Simulation summary

Cu8Ti3 [C2/m] / DFT-PBEsol / magnetization M 0.06 Bohr magnetons per atom
ReNCl [P4/nmm] / DFT-r2SCAN / magnetization M 0.33 Bohr magnetons per atom
calcium tin sulfide (CaSnS$_2$) [P4/nmm], initialized as orthorhombic Pmn2_1 / DFT-PBEsol / volume per atom 23.3 Å³ per atom
lead selenide (Pb$_3$Se$_4$) [C2/m] / DFT-HSE06 (remark: doubtful: it includes the strain energy of another functional's geometry) / E$_{form}$ -0.33 eV/atom
Sr2AlBiO6 [I4/m] / DFT-r2SCAN / E$_{form}$ -2.52 eV/atom
Zr-Au-Ga compound Zr$_2$AuGa$_3$ [R-3m], biaxial ε$_∥$ = -1.2%, (11-20) plane / DFT-PBEsol / average DOS within approximately ±0.2 eV of the Fermi level 0.498 states/eV per atom / E$_{strain}$ 4.459 meV atom⁻¹ / mean in-plane stress σ$_∥$ (positive = tensile) -3.443 GPa
SiH$_3$Br [Cmc2$_1$] / MACE-MPA-0+D3(BJ) (machine-learned potential) (remark: without LO-TO splitting) / top zone-centre optical mode 2197 cm^-1
HfNi6Ge6 [P6/mmm], +0.75% biaxial strain in the (0001) plane / HSE12s+SOC / average DOS within approximately ±0.4 eV of the Fermi level 0.403 states/eV per atom
TiMnFeGa [P-43m] / DFT-PBEsol / volume per atom 12.2 Å³ per atom
molybdenum osmium telluride (Mo$_2$OsTe$_4$) [P-1] / DFT-HSE06 / D$_{calc}$ 8.280 g/cc / mean distance to the closest neighbouring atom 2.662 Å / cell parameter a 7.083 Å / unit cell dimension b 7.084 Å / c lattice constant 7.188 Å / mean bond length between the Os site and its 9 nearest neighbours 2.698 Å
titanium tantalum chromium carbide (Ti$_2$Ta$_2$Cr$_2$C$_3$) [C2/m] / r2SCAN-L / average DOS within approximately ±0.2 eV of the Fermi level 0.418 states/eV per atom
magnesium gold antimonide (MgAuSb) [F-43m], biaxial ε$_∥$ = +2%, (001) plane / GW (G0W0@PBEsol) / calculated E$_g$ 0.00 eV
Ta-Pd-Ga compound TaPd$_9$Ga$_2$ [I4/mmm], ordering with I4/mmm symmetry, 67% of pairs unlike / PET-OMat-S (machine-learned potential) / volume per atom 15.3 Å³ per atom
Mg6GeO8 [Fm-3m], +1.6% biaxial strain in the (001) plane, other dimensions held / DFT-r2SCAN / E$_{strain}$ 5.006 meV atom⁻¹ / mean in-plane stress σ$_∥$ (positive = tensile) 5.384 GPa
Al$_7$Sb$_5$As$_2$ [R3m], biaxial ε$_∥$ = -2%, (0001) plane / DFT-r2SCAN / m$_h$* (harmonic average over directions) 0.268 mₑ / E$_{strain}$ 9.431 meV atom⁻¹ / mean in-plane stress σ$_∥$ (positive = tensile) -2.811 GPa
Ag-Cu compound Ag$_3$Cu$_5$ [P2/m], biaxial ε$_∥$ = +1.5%, (001) plane / DFT-PBEsol / E$_{strain}$ 1.980 meV atom⁻¹ / mean in-plane stress σ$_∥$ (positive = tensile) 1.613 GPa
Sr-Au-Bi compound SrAu$_4$Bi$_4$ [I4/m] / DFT-PBEsol / elastic stiffness coefficient c$_{33}$ 103.3 GPa / elastic stiffness coefficient c$_{44}$ 9.84 GPa / polycrystalline Poisson's ratio ν (Hill average) 0.399 / polycrystalline longitudinal elastic wave velocity v$_l$ 2.424 km s⁻¹ / polycrystalline shear wave velocity 0.992 km s⁻¹ / θ$_D$^el 112.2 K
HfZr3Se6Te2 [P3m1] / DFT (LDA) (remark: doubtful: it includes the strain energy of another functional's geometry) / E$_{form}$ -1.21 eV/atom
Rb$_2$InGaAs$_2$O [Cm], at 3 GPa / DFT-HSE06 / volume per atom 24.3 Å³ per atom
W2RuAg [P4/mmm] / SCAN / volume per atom 15.0 Å³ per atom
Mg$_8$S$_5$Se$_2$Te [P3m1] / DFT-PBEsol / conduction-band effective mass 0.23 mₑ
Co-Ni-Ga compound CoNi$_2$Ga [P4/mmm], (001) in-plane biaxial strain of -3%, no out-of-plane cell relaxation / DFT-HSE06 / calculated E$_g$ 0.00 eV
Hf3Ni [Cmcm] / r2SCAN+rVV10 / average DOS within approximately ±0.2 eV of the Fermi level 1.072 states/eV per atom
rubidium lithium gold hydride (Rb$_2$LiAuH$_6$) [I4/mmm], +1% strain along [100], no Poisson relaxation / DFT-HSE06 / calculated E$_g$ 3.63 eV